Computed values

RPBE ΔSCF on r2SCAN+rVV10 geometries run on (2×2)-O/Ru(0001) (0.25 ML, hcp hollow), surface Ru atom (bonded to O and 9 Ru, and to Cl of the adsorbate; 1.1 Å below the adsorbate-free surface's top heavy atom; one of 2 alike) beside intact adsorbed HfCl4, surface concentration Γ = 0.99 nm⁻² (remark: its lab check passed, but had no case like this) finished: core-level Ru 3d5/2 binding energy (from the Fermi level, calibrated to one measured line) = 280.04 eV, core-level Ru 3d5/2 binding-energy shift (relative to the substrate's own line) = 0.05 eV
RPBE ΔSCF on r2SCAN+rVV10 geometries run on clean RuAl(110) slab, surface Ru atom (bonded to 6 Al and 4 Ru, and to F of the adsorbate; level with the adsorbate-free surface's top heavy atom) beside reacted CF (split into C (on Al and Ru) and F (on Al and Ru)), surface concentration Γ = 1.00 nm⁻² (remark: its lab check passed, but had no case like this; its calibration, in a metal, may not carry over; other products may be lower) finished: core-level Ru 3d5/2 binding energy (from the Fermi level, calibrated to one measured line) = 278.55 eV